DFT results

Within PBEsol on r2SCAN+rVV10 geometries, a t-ZrO2 (101) slab in vacuum (P42/nmc, 6 cation layers) (3.6 × 3.6 × 5.2 Å cell setting, bare surfaces, 2 Zr replaced by Sc in the 2nd cation layer and 1 O removed from the slab per 45 Å² cell) (remark: the same calculation in r2SCAN+rVV10 missed its lab check; the doped film is only metastable; the doped film is only metastable with the dopants in the middle; includes a rearrangement of a face with the dopants in the middle) is found to have an E_seg, energy with the dopants at the segregated site minus that with them at the film center of -0.448 eV per Sc.